DFT results

## cobalt disilicide (No. 225), unsupported 0.61-nm-thick nanosheet with (111) faces, made, 6-atomic-layer slab, Si-terminated on both sides, unrelaxed spacing of 0.77 Å to the subsurface Co layer, ordered O adlayer of 8.2 atoms/nm² on the top surface
r2SCAN results
relaxed interlayer spacing (layers 1 and 2 from the top): 0.774 Å
relaxed interlayer spacing (layers 2 and 3 from the top): 0.867 Å
relaxed interlayer spacing (layers 3 and 4 from the top): 1.426 Å